Computed values

ωB97M-V/SMD//B3LYP-D4 run on hydrolysis of the Si–O bond in the SiO2 cluster model SiF3-OSiH3 by H2O in aqueous solution, in water alone, 1 additional explicit solvent water, associative mechanism (remark: this method missed its lab check; no saddle was found, so a constrained structure stands in for it) finished: electronic energy ΔE of the first TS (formation of the silicon-oxygen bond) with the isolated reactants as zero = -18.3 kJ mol⁻¹
ωB97M-V/SMD//B3LYP-D4 run on the aqueous cleavage of the Si-Si bond of SiF3-SiH3 (a cluster model of silicon) by F⁻ with NH4⁺, 3 further explicit waters, etchant at 1 mol/L, its parts already together, associative path (remark: this method missed its lab check; no saddle was found, so a constrained structure stands in for it) finished: electronic energy ΔE of the first TS (formation of the silicon-fluorine bond) with the isolated reactants as zero = -26.9 kJ mol⁻¹
ωB97M-V/SMD//B3LYP-D4 run on OH⁻/N(CH3)4⁺ etching of the Ge-H bond of the GeH2(GeH3)-H cluster (model for Ge) in water, explicit solvation by 3 extra waters, 1 molar etchant in preassociated form, direct channel, not via an adduct (remark: this method missed its lab check; no saddle was found, so a constrained structure stands in for it) finished: electronic energy of TS1 relative to separated reactants, Ge–O forming and Ge–H breaking = 72.7 kJ mol⁻¹
ωB97M-V/SMD//B3LYP-D4 run on aqueous oxidation of the Ge-Ge bond of Ge(OGeH3)2(GeH3)-GeH3 (a cluster model of germanium under its native oxide) by HO2⁻, microsolvated by 3 additional H2O, c(etchant) = 1 mol/L, oxidation in multiple steps (remark: this method missed its lab check; the vibrations don't confirm a saddle) finished: electronic energy ΔE of the first TS (formation of the germanium-oxygen bond) with the isolated reactants as zero = -32.8 kJ mol⁻¹
ωB97M-V/SMD//B3LYP-D4 run on O-O-bond-conserving cleavage of the Si-N bond of Si(NH2)F2-N(SiH3)2 by anionic HO2⁻ in water (cluster model of silicon nitride), plus 3 explicit H2O, etchant conc. 1 M, proceeding associatively (remark: this method missed its lab check; no saddle was found, so a constrained structure stands in for it) finished: electronic energy ΔE of the first TS (formation of the silicon-oxygen bond) with the isolated reactants as zero = -26.7 kJ mol⁻¹
ωB97M-V/SMD//B3LYP-D4 run on Si–Si bond cleavage in the SiGe cluster model SiH2(OH)-Si(SiH3)2GeH3 by HF2⁻ in aqueous solution, plus 3 explicit H2O, etchant conc. 1 M, proceeding associatively (remark: this method missed its lab check; no saddle was found, so a constrained structure stands in for it) finished: electronic energy ΔE of the first TS (formation of the silicon-fluorine bond) with the isolated reactants as zero = -12.3 kJ mol⁻¹, second-transition-state electronic energy ΔE measured from the isolated reactants (Si–Si bond scission) = -34.5 kJ mol⁻¹
ωB97M-V/SMD//B3LYP-D4 run on Ti-O bond-breaking step in the wet etch of Ti(OH)3-OSi(OH)3 (cluster model of Ti silicate) by aqueous H2O2 (O-O bond retained), 3 extra explicit H2O, [etchant] = 1 M, incoming ligand coordinates to the metal first (remark: this method missed its lab check; includes the metal's uptake of water; the metal may hold too few waters; forms with a further bridge, which can be much lower, were left out) finished: electronic energy ΔE of the first TS (formation of the titanium-oxygen bond) with the isolated reactants as zero = -60.7 kJ mol⁻¹, ΔE_elec(separated reactants → IM1, bond unbroken, new metal-bound group other than H2O) = -70.5 kJ mol⁻¹, electronic energy ΔE of the second TS (transfer of H) measured from the separated reactants = -47.1 kJ mol⁻¹, electronic energy ΔE of intermediate 2 measured from the isolated reactants, with the bond retained and a new non-aqua ligand on the metal = -87.1 kJ mol⁻¹, ΔE(TS3, H transfer) relative to isolated reactants = -68.8 kJ mol⁻¹
ωB97M-V/SMD//B3LYP-D4 run on HF2⁻-mediated Ge–O bond scission in the GeO2 model cluster Ge(OH)F2-OGe(OH)3 in water, plus 3 explicit H2O, etchant conc. 1 M, proceeding associatively (remark: this method missed its lab check; no saddle was found, so a constrained structure stands in for it) finished: electronic energy ΔE of the first TS (formation of the germanium-oxygen bond) with the isolated reactants as zero = -69.4 kJ mol⁻¹
ωB97M-V/SMD//B3LYP-D4 run on the aqueous oxidation of the Ge-Ge bond of Ge(GeH3)(OH)2-GeH3 (a cluster model of germanium) by peracetic acid, 3 further explicit waters, etchant at 1 mol/L, multistep oxidation (remark: this method missed its lab check) finished: ΔE_elec of TS1 (Ge–O formation, H transfer) vs. separated reactants = 9.4 kJ mol⁻¹, E_elec rel. to isolated reactants (INT, adduct) = -36.3 kJ mol⁻¹
ωB97M-V/SMD//B3LYP-D4 run on aqueous oxidation of the Ge-Ge bond of Ge(OGeH3)3-GeH3 (a cluster model of germanium under its native oxide) by peracetic acid, microsolvated by 3 additional H2O, c(etchant) = 1 mol/L, oxidation in multiple steps (remark: this method missed its lab check; a structure keeps a stray imaginary mode; the vibrations don't confirm a saddle) finished: TS1 electronic energy relative to infinitely separated reactants (Ge-O bond forming, 2 H transfers) = 17.7 kJ mol⁻¹
ωB97M-V/SMD//B3LYP-D4 run on breaking of the germanium–germanium bond in GeH(GeH3)2-GeH3 (a molecular model of germanium) by the OH⁻ anion with the N(CH3)4⁺ cation in water, explicit solvation by 3 extra waters, 1 molar etchant in preassociated form, direct channel, not via an adduct (remark: this method missed its lab check; no saddle was found, so a constrained structure stands in for it) finished: electronic energy of the first transition state relative to the separated reactants (Ge-O forms and Ge-Ge breaks) = 23.2 kJ/mol
ωB97M-V/SMD//B3LYP-D4 run on oxidation of the Si-Si bond of SiHF2-SiH3 (Si cluster model) by H2O2(aq) with F⁻(aq), nonconcerted oxidation, 3 additional explicit H₂O, 1 M preformed etchant complex (remark: this method missed its lab check; no saddle was found, so a constrained structure stands in for it) finished: electronic energy ΔE of the first TS (formation of the silicon-oxygen bond) with the isolated reactants as zero = -30.1 kJ mol⁻¹